Relaxed structures from a DFT study of the reaction Cu(hfac)(vtms)* → Cu(hfac)* + vtms* on Al-terminated θ-CuAl2(001) precovered with 1.6 CH3CH(CH2)CH3 per nm²

They can include metastable forms and reference structures, such as a clean host or a free molecule. Learned potentials proposed many of the starting structures, and made any amorphous part.

A slab (Al80C12Cu30H27), relaxed in rev-vdW-DF2 with the first 60 atoms held:
149
Lattice="13.5152 0 0 0 13.5152 0 0 0 27.5" pbc="T T F"
Al 2.275 0.068 6
Al 5.474 0.428 6
Al 13.447 2.275 6
Al 3.131 2.635 6
Al 7.681 2.771 6
Al 10.88 3.131 6
Al 5.338 4.978 6
Al 8.537 5.338 6
Al 13.087 5.474 6
Al 2.771 5.834 6
Al 10.744 7.681 6
Al 0.428 8.041 6
Al 4.978 8.177 6
Al 8.177 8.537 6
Al 2.635 10.384 6
Al 5.834 10.744 6
Al 10.384 10.88 6
Al 0.068 11.24 6
Al 8.041 13.087 6
Al 11.24 13.447 6
Cu 0 0 7.218
Cu 9.461 1.352 7.218
Cu 5.406 2.703 7.218
Cu 1.352 4.055 7.218
Cu 10.812 5.406 7.218
Cu 6.758 6.758 7.218
Cu 2.703 8.109 7.218
Cu 12.164 9.461 7.218
Cu 8.109 10.812 7.218
Cu 4.055 12.164 7.218
Al 3.987 0.924 8.435
Al 7.186 1.284 8.435
Al 11.736 1.419 8.435
Al 1.419 1.779 8.435
Al 9.393 3.627 8.435
Al 12.591 3.987 8.435
Al 3.627 4.122 8.435
Al 6.826 4.482 8.435
Al 1.284 6.33 8.435
Al 4.482 6.69 8.435
Al 9.033 6.826 8.435
Al 12.232 7.186 8.435
Al 6.69 9.033 8.435
Al 9.889 9.393 8.435
Al 0.924 9.529 8.435
Al 4.122 9.889 8.435
Al 12.096 11.736 8.435
Al 1.779 12.096 8.435
Al 6.33 12.232 8.435
Al 9.529 12.591 8.435
Cu 0 0 9.653
Cu 9.461 1.352 9.653
Cu 5.406 2.703 9.653
Cu 1.352 4.055 9.653
Cu 10.812 5.406 9.653
Cu 6.758 6.758 9.653
Cu 2.703 8.109 9.653
Cu 12.164 9.461 9.653
Cu 8.109 10.812 9.653
Cu 4.055 12.164 9.653
Al 2.279 0.132 10.795
Al 5.49 0.424 10.807
Al 13.418 2.274 10.768
Al 7.699 2.826 10.79
Al 10.903 3.11 10.778
Al 5.305 4.974 10.783
Al 2.779 5.81 10.79
Al 10.718 7.665 10.789
Al 0.419 7.999 10.803
Al 8.198 8.503 10.781
Al 2.618 10.382 10.813
Al 5.827 10.705 10.804
Al 10.394 10.908 10.819
Al 0.086 11.232 10.796
Al 8.022 13.094 10.794
Al 3.133 2.7 10.903
Al 8.555 5.383 10.886
Al 13.079 5.455 10.862
Al 4.983 8.151 10.857
Al 11.25 13.487 10.887
Cu 13.475 0.009 12.133
Cu 9.481 1.339 12.132
Cu 5.365 2.711 12.145
Cu 1.347 4.062 12.143
Cu 10.807 5.406 12.148
Cu 6.764 6.737 12.149
Cu 2.719 8.1 12.127
Cu 12.145 9.441 12.114
Cu 8.117 10.79 12.114
Cu 4.05 12.158 12.123
Al 3.878 0.92 13.044
Al 12.51 3.712 12.997
Al 6.855 4.432 13.046
Al 4.388 6.415 13
Al 9.8 9.127 12.979
Al 7.172 1.258 13.063
Al 1.367 1.77 13.081
Al 9.367 3.601 13.053
Al 1.258 6.341 13.097
Al 12.265 7.171 13.093
Al 6.695 9.015 13.092
Al 0.92 9.538 13.083
Al 4.206 9.865 13.071
Al 12.041 11.712 13.054
Al 1.744 12.045 13.055
Al 6.355 12.268 13.07
Al 9.547 12.552 13.061
Al 8.935 6.537 13.528
Al 11.629 1.184 13.56
Al 3.513 3.872 13.556
C 11.568 0.78 15.542
H 9.223 2.253 15.526
H 5.913 4.583 15.487
C 8.933 6.509 15.546
H 10.956 7.314 15.468
H 9.649 13.284 15.5
C 3.296 3.641 15.554
H 11.086 4.791 15.557
H 2.202 3.634 15.719
H 12.291 13.472 15.694
H 8.243 7.331 15.815
H 3.658 2.644 15.867
H 8.482 5.582 15.941
H 3.741 5.717 15.982
H 12.003 1.661 16.054
C 10.225 0.426 16.198
C 10.315 6.741 16.183
C 3.945 4.722 16.433
C 9.375 1.671 16.452
C 5.462 4.548 16.497
C 11.026 5.416 16.464
H 12.053 5.576 16.83
H 8.382 1.411 16.851
H 5.726 3.571 16.937
H 5.943 5.339 17.094
H 9.873 2.333 17.179
H 10.475 4.843 17.229
H 9.781 8.577 17.238
H 10.967 12.208 17.298
C 10.226 7.593 17.454
C 10.415 13.141 17.49
C 3.349 4.729 17.846
H 2.262 4.9 17.814
H 11.22 7.756 17.9
H 9.448 12.881 17.95
H 10.993 0.214 18.222
H 9.592 7.094 18.206
H 3.521 3.76 18.342
H 3.8 5.516 18.47
